When ThTlN in P4/nmm is calculated with DFT-r2SCAN, the shear modulus is 20 GPa and the Young's modulus (Y) is 55 GPa.
When Sr3CuZr4As8O32 in P1 is calculated with DFT-PBEsol, the shear modulus is 30 GPa and the Young's modulus (Y) is 75 GPa.
When InBa in Cmcm is calculated with DFT-r2SCAN, the shear modulus is 16 GPa and the Young's modulus (Y) is 40 GPa.
When Mo15Ca8O32Se in P1 is calculated with r2SCAN+U, the shear modulus is 28 GPa and the Young's modulus (Y) is 78 GPa.
When Ga3RhY4 in Pmm2 is calculated with DFT-r2SCAN, the shear modulus is 28 GPa and the Young's modulus (Y) is 75 GPa.
When Ba3Zn2Al in C2/c is calculated with DFT-r2SCAN, the shear modulus is 12 GPa and the Young's modulus (Y) is 31 GPa.
We ran DFT-r2SCAN on CsCl-type LaTl in Pm-3m and found that its shear modulus is 17 GPa and its Young's modulus (Y) is 46 GPa.
We ran DFT-PBEsol on Sr2Pb(AsO4)2 in R-3m and found that its shear modulus is 40 GPa and its Young's modulus (Y) is 104 GPa.